LuIn$_{2}$S$_{4}$ (space group No. 74) was studied in r2SCAN+rVV10, where its net magnetic moment μ equals 0.00 μB/atom.